Q: What does DD-PBE0 on HSE06 geometries give for interstitial H next to substitutional W on the Hf site (H_i–W_Hf) in HfZrO4 (HZO) (Pc, #7) (polar orthorhombic phase, Hf and Zr in alternate (001) planes, charge -2, spin 1/2, about C1 symmetry, nucleus: W with 1 H at 1.71 Å, 6 O at 2.06 to 2.29 Å and 1 Zr at 2.91 Å, part of the defect and with the most spin)?
A: The spin density integrated over the atom's Voronoi cell is 0.776 electrons.

Task: estimate the HSE06 hybrid DFT result for a vacant Si site next to substitutional P on the Si site (VSi–PSi) in 3C-silicon carbide (F-43m, #216) (3C polytype, charge -1, spin 1, about Cs symmetry, nucleus: Si with 4 C at 1.82 to 1.91 Å, 1.82 Å from the atom with the most spin, mean of 2 alike).
Answer: spin density integrated over the atom's Voronoi cell 0.002 electrons, integrated s spin density inside the atomic PAW sphere -0.003 electrons, net p-electron spin within the atom's projector augmented-wave sphere -0.006 electrons and integrated d spin density inside the atomic PAW sphere 0.007 electrons

Q: What does DD-PBE0 on HSE06 geometries give for substitutional S on the O site next to substitutional S on the O site (SO–SO) in monoclinic hafnia (charge +1, spin 1/2, on the O site with 3 Hf at a mean 2.08 Å and the O site with 3 Hf at a mean 2.08 Å, about C1 symmetry, nucleus: Hf with 6 O at 2.04 to 2.25 Å and 1 S at 2.55 Å, 5.09 Å from the atom with the most spin) (remark: this charge is never the stable one)?
A: The spin density integrated over the atom's Voronoi cell is 0.067 electrons.

Q: What does DD-PBE0 on HSE06 geometries give for substitutional vanadium on the Mg site in rock-salt magnesia (charge +1, spin 1, about D4h symmetry, nucleus: V with 6 O at 2.02 to 2.08 Å, part of the defect and with the most spin)?
A: The spin density integrated over the atom's Voronoi cell is 1.860 electrons.

Task: estimate the r2SCAN on HSE06 geometries result for interstitial Fe next to an Au substitutional (Fe_i–Au_Si) in silicon-I (charge -1, spin 2, about Cs symmetry, nucleus: Au with 4 Si at 2.32 to 2.44 Å and 1 Fe at 2.53 Å, part of the defect, 2.53 Å from the atom with the most spin) (remark: the ground state is unsure).
Answer: spin density integrated over the atom's Voronoi cell 0.142 electrons

Q: What does DD-PBE0 on HSE06 geometries give for substitutional Ti on the Ga site (TiGa) in zinc-blende gallium(III) phosphide (charge -1, spin 1, about Td symmetry, nucleus: P with 3 Ga at 2.33 Å and 1 Ti at 2.45 Å, 2.45 Å from the atom with the most spin, mean of 4 alike)?
A: The spin density integrated over the atom's Voronoi cell is 0.031 electrons.

Q: What does r2SCAN on HSE06 geometries give for a single vacancy next to an In substitutional (VGe–InGe) in α-germanium (at the measured lattice, charge 0, spin 1/2, about C2h symmetry, nucleus: Ge with 4 Ge at 2.45 to 2.48 Å, 4.16 Å from the atom with the most spin, mean of 2 alike) (remark: probably depends on the cell's size; sensitive to the k-mesh)?
A: The spin density integrated over the atom's Voronoi cell is 0.017 electrons.

Task: estimate the DD-PBE0 on HSE06 geometries result for substitutional Ag on the Si site (AgSi) in zinc-blende SiGe (F-43m, #216) (an ordered alloy, charge -2, spin 1/2, about C1 symmetry, nucleus: Ag with 4 Ge at 2.44 to 2.49 Å, part of the defect, 2.49 Å from the atom with the most spin).
Answer: spin density integrated over the atom's Voronoi cell 0.145 electrons

Q: What does HSE06 hybrid DFT give for a vacant O site next to substitutional La on the Zr site (VO–LaZr) in m-zirconium dioxide (charge -2, spin 1/2, on the O site with 3 Zr at a mean 2.09 Å, about C1 symmetry, nucleus: Zr with 6 O at 2.05 to 2.35 Å, 3.31 Å from the atom with the most spin)?
A: The spin density integrated over the atom's Voronoi cell is -0.028 electrons, the integrated s spin density inside the atomic PAW sphere is -0.006 electrons and the integrated d spin density inside the atomic PAW sphere is -0.026 electrons.

Task: estimate the HSE06 hybrid DFT result for a vacant Si site next to substitutional S on the O site (VSi–SO) in α-quartz silicon dioxide (charge +1, spin 1/2, about C1 symmetry, nucleus: Si with 4 O at 1.59 to 1.64 Å, 2.99 Å from the atom with the most spin) (remark: this charge is never the stable one).
Answer: spin density integrated over the atom's Voronoi cell 0.006 electrons, integrated s spin density inside the atomic PAW sphere -0.002 electrons, net p-electron spin within the atom's projector augmented-wave sphere 0.001 electrons and integrated d spin density inside the atomic PAW sphere 0.004 electrons